Simulation summary

Q: What does r²SCAN give for ZrPtGe (space group Pnma)?
A: The incompressibility is 182 GPa.

Q: What does r2SCAN+rVV10 give for cubic Cs2TlAgF6 (space group Fm-3m)?
A: The incompressibility is 53 GPa.

Task: estimate the r2SCAN+rVV10 result for orthorhombic Ba3UN4 (space group Fmm2).
Answer: incompressibility 70 GPa

Q: What does r²SCAN give for monoclinic HgCdPCl2 (space group C2/m)?
A: The incompressibility is 47 GPa.

Q: What does r²SCAN give for orthorhombic VRe5B2 (space group Amm2)?
A: The incompressibility is 369 GPa.

Task: estimate the r²SCAN result for trigonal LiLaCu2P2 (space group P-3m1).
Answer: incompressibility 95 GPa

Task: estimate the r²SCAN result for monoclinic Sr2InTaO6 (space group C2).
Answer: incompressibility 156 GPa

Q: What does r²SCAN give for orthorhombic IrSi?
A: The incompressibility is 227 GPa.

Q: What does r²SCAN give for ReCoP (space group Pnma)?
A: The incompressibility is 290 GPa.

Task: estimate the r²SCAN result for Hf3In (space group R3m).
Answer: incompressibility 104 GPa

Task: estimate the r²SCAN result for tetragonal LiBeAs (space group P4/nmm).
Answer: incompressibility 57 GPa

Task: estimate the GGA-PBE result for NdMo2SiN (space group Cmcm).
Answer: incompressibility 171 GPa

Q: What does r²SCAN give for T2 phase W5SiB2?
A: The incompressibility is 323 GPa.

Q: What does r²SCAN give for tetragonal Li3RhZn2 (space group P4/mmm) (no spin)?
A: The incompressibility is 33 GPa.

Task: estimate the r2SCAN+rVV10 result for orthorhombic RbScSnO4 (space group Pmn2_1).
Answer: incompressibility 75 GPa

Task: estimate the r²SCAN result for orthorhombic TiRe3B2 (space group Fmm2).
Answer: incompressibility 343 GPa

Q: What does r²SCAN give for tetragonal Ti2Ag (space group I4/mmm)?
A: The incompressibility is 121 GPa.

Task: estimate the r²SCAN result for hexagonal LaCd2 (space group P6/mmm).
Answer: incompressibility 47 GPa

Task: estimate the r2SCAN+rVV10 result for NdNbO4 (space group Cmc21).
Answer: incompressibility 137 GPa

Task: estimate the r2SCAN+rVV10 result for tetragonal KCr2P2 (space group I4/mmm).
Answer: incompressibility 43 GPa

Task: estimate the r²SCAN result for orthorhombic YPdC2 (space group Amm2) (no spin).
Answer: incompressibility 141 GPa

Q: What does r²SCAN give for hexagonal CaNiAs (space group P6_3/mmc)?
A: The incompressibility is 82 GPa.

Task: estimate the r²SCAN result for Cu2CdSiS4 (space group Pmn21).
Answer: incompressibility 80 GPa

Q: What does r2SCAN+rVV10 give for Tl2HgGeTe4 (space group I-42m)?
A: The incompressibility is 28 GPa.

Task: estimate the r2SCAN+rVV10 result for tetragonal Cs2HgF4 (space group I4/mmm).
Answer: incompressibility 39 GPa

Task: estimate the r²SCAN result for B2 MnNi (space group Pm-3m).
Answer: incompressibility 152 GPa

Task: estimate the r2SCAN+U result for Li4Mn3O8 (space group R-3m).
Answer: incompressibility 118 GPa

Task: estimate the r²SCAN result for ReOs6 (space group P63/m).
Answer: incompressibility 426 GPa

Q: What does r2SCAN+rVV10 give for ZnCN2 (space group P3121)?
A: The incompressibility is 72 GPa.

Q: What does r²SCAN give for tetragonal Ni2MnGe (space group I4/mmm)?
A: The incompressibility is 166 GPa.

Q: What does GGA-PBE give for orthorhombic CaMgAg (space group Pnma)?
A: The incompressibility is 39 GPa.

Task: estimate the r2SCAN+rVV10 result for cubic Nd3Pt3Sb4 (space group I-43d).
Answer: incompressibility 89 GPa